Computed values

[MACE-MPA-0 (machine-learned potential)] LaPtAlGe (space group Cmcm), +2% uniaxial strain along [010], other dimensions held: strain energy E_s = 3.823 meV atom⁻¹, uniaxial stress (tension positive) = 2.769 GPa